DFT results

- fcc nickel: r2SCAN meta-GGA density of states within about 0.4 eV of the Fermi level 1.175 states/eV per atom, spin polarisation near the Fermi level -75.33 %, largest spin moment on one atom 0.810 μB [lab value: ordered moment = 0.6 μB (fcc, for Ni, 0 K, neutron diffraction)]
- monoclinic ScTaAlAs (space group Pm): DFT (PBE) density of states within about 0.4 eV of the Fermi level 0.364 states/eV per atom
- orthorhombic NbReP2 (space group Pmm2): revPBE density of states within about 0.4 eV of the Fermi level 0.478 states/eV per atom
- tetragonal AlCdC2Ni6 (space group P4/mmm), 2:2 superlattice: DFT (PBEsol) density of states within about 0.4 eV of the Fermi level 0.545 states/eV per atom
- face-centered cubic platinum: PW91 density of states within about 0.4 eV of the Fermi level 1.551 states/eV per atom
- monoclinic TiMoSSe2Te (space group Pm), 1:1 superlattice: r2SCAN meta-GGA density of states within about 0.4 eV of the Fermi level 0.296 states/eV per atom
- MnNiSi (space group P63/mmc): DFT (PBEsol) density of states within about 0.4 eV of the Fermi level 0.703 states/eV per atom, spin polarisation near the Fermi level -20.24 %, largest spin moment on one atom 2.274 μB
- tetragonal KLaTiRuO6 (space group P4mm), 1:1 superlattice: PW91 density of states within about 0.4 eV of the Fermi level 0.341 states/eV per atom
- trigonal TaNbC2 (space group P-3m1): DFT (PBEsol) density of states within about 0.4 eV of the Fermi level 0.415 states/eV per atom
- orthorhombic InBAl2Sb2AsP (space group Pmm2), 1:1 superlattice: DFT (PBEsol) density of states within about 0.4 eV of the Fermi level 0.067 states/eV per atom
- trigonal Hf3Zr3O2 (space group P312), 2:2 superlattice: DFT (PBEsol) (remark: doubtful: the k-mesh, or the interpolation on it, may be too coarse) density of states within about 0.4 eV of the Fermi level 0.627 states/eV per atom
- cubic SrNaHg2 (space group Fm-3m): revPBE+D3(BJ) density of states within about 0.4 eV of the Fermi level 0.739 states/eV per atom
- cubic Laves phase SrPt2: r2SCAN meta-GGA (remark: doubtful) density of states within about 0.4 eV of the Fermi level 0.520 states/eV per atom
- trigonal Au2AlPbO4 (space group P-3m1), 1:1 superlattice: DFT (PBE) density of states within about 0.4 eV of the Fermi level 0.234 states/eV per atom
- trigonal SnGeSi6 (space group P3m1), 2:2 superlattice: DFT (PBEsol) density of states within about 0.4 eV of the Fermi level 0.116 states/eV per atom
- orthorhombic YIrAl (space group Imma): WC density of states within about 0.4 eV of the Fermi level 0.628 states/eV per atom
- monoclinic Ta2HfNbV2C4 (space group Pm), 1:1 superlattice: r2SCAN meta-GGA density of states within about 0.4 eV of the Fermi level 0.294 states/eV per atom
- CoNiAs2 (space group P-3m1): r2SCAN meta-GGA density of states within about 0.4 eV of the Fermi level 0.603 states/eV per atom
- monoclinic TiPt2NiSi4 (space group Pm): WC (remark: doubtful: the average over energy may be far from the value at the Fermi level itself, and can even change the other way) density of states within about 0.4 eV of the Fermi level 0.539 states/eV per atom
- L10 AgPd, 1:1 superlattice: DFT (PBE) density of states within about 0.4 eV of the Fermi level 0.544 states/eV per atom, Drude plasma energy (mean over directions) 6.562 eV, Drude plasma energy (in the basal plane) 6.757 eV, Drude plasma energy (along c) 6.154 eV, resistivity times mean free path, ρλ (mean over directions) 9.747 10⁻¹⁶ Ω m², resistivity times mean free path, ρλ (in the basal plane) 8.764 10⁻¹⁶ Ω m²
- monoclinic Pt2S2SeTe (space group Pm): LDA (VWN) density of states within about 0.4 eV of the Fermi level 0.252 states/eV per atom
- tetragonal La4BiSbO4 (space group P4/mmm), 1:1 superlattice: r2SCAN meta-GGA (remark: doubtful) density of states within about 0.4 eV of the Fermi level 0.170 states/eV per atom
- tetragonal SbTe4 (space group P4/mcc): DFT (PBE) density of states within about 0.4 eV of the Fermi level 0.382 states/eV per atom
- monoclinic HfZrTi2Si2Ge2 (space group Pm), 2:2 superlattice: DFT (PBE) density of states within about 0.4 eV of the Fermi level 0.386 states/eV per atom
- orthorhombic In2AlGaN2As2 (space group Pmm2), 1:1 superlattice: BLYP density of states within about 0.4 eV of the Fermi level 0.230 states/eV per atom
- fcc Ir (space group Fm-3m): PW91 density of states within about 0.4 eV of the Fermi level 0.988 states/eV per atom
- hexagonal BaAs2 (space group P6/mmm): PBE+SOC density of states within about 0.4 eV of the Fermi level 0.463 states/eV per atom
- AlAg (space group P4/mmm), 1 + 1 superlattice: DFT-LDA density of states within about 0.4 eV of the Fermi level 0.373 states/eV per atom, Drude plasma energy (mean over directions) 8.557 eV, Drude plasma energy (in the basal plane) 8.584 eV, Drude plasma energy (along c) 8.505 eV, resistivity times mean free path, ρλ (mean over directions) 8.114 10⁻¹⁶ Ω m², resistivity times mean free path, ρλ (in the basal plane) 7.893 10⁻¹⁶ Ω m²
- CrFeCN (space group P3m1), 1 + 1 superlattice: BLYP density of states within about 0.4 eV of the Fermi level 0.741 states/eV per atom, spin polarisation near the Fermi level -5.43 %, largest spin moment on one atom 1.372 μB
- TiNbRu2 (space group P4/mmm): r2SCAN meta-GGA density of states within about 0.4 eV of the Fermi level 0.642 states/eV per atom
- hexagonal HfZrMo2N4 (space group P-6m2), 2:2 superlattice: WC density of states within about 0.4 eV of the Fermi level 0.292 states/eV per atom
- fluorite-type cobalt disilicide: rSCAN density of states within about 0.4 eV of the Fermi level 0.329 states/eV per atom